DFT results

We ran r2SCAN on Sc substituting for Ti in Zn2TiO4 in P4322 (1 in 4) and found that its energy of substitution is 1.5 eV. When an Au substitutional on Pt (AuPt) in L12 Pt$_{3}$Cr (substitution level 1/24) is calculated with PBEsol, the energy of substitution is 0.6 eV. When an O substitutional on B (OB) in YIr$_{4}$B$_{4}$ (yttrium iridium boride) in P4$_{2}$/n (substitution level 1/16) is calculated with MACE-MPA-0 (machine-learned potential), the energy of substitution is -0.4 eV. When a Sn substitutional on Sb (SnSb) in NaGeSb in P6$_{3}$mc (substitution level 1/8) is calculated with PBEsol (remark: doubtful), the energy of substitution is 0.3 eV. When an In substitutional on Sn (InSn) in NiCuSn$_{2}$ intermetallic in P-3m1 (substitution level 1/18) is calculated with r2SCAN+SOC (remark: doubtful: it includes the strain energy of another functional's geometry), the energy of substitution is 0.1 eV. When a Sr substitutional on K (SrK) (8-fold site) in K$_{2}$P$_{3}$ (potassium phosphide) in Fddd (substitution level 1/16) is calculated with HSE06 (remark: doubtful: it includes the strain energy of another functional's geometry), the energy of substitution is 0.1 eV. We ran LDA on Cu substituting for Ni (14-fold site) in ScNi5Al4 in P4/mmm (1 in 20) (remark: doubtful: it includes the strain energy of another functional's geometry) and found that its energy of substitution is 0.8 eV. When a W substitutional on Mn ($\mathrm{W_{Mn}}$) in VMnRuCo intermetallic in F-43m (substitution level 1/8) is calculated with PET-OMat-S (machine-learned potential), the energy of substitution is 0.5 eV.